Within RPA@r2SCAN, rock-salt CaTe (at 1.5 GPa) is found to have a H − H(NiAs-type) of -42.91 meV/atom.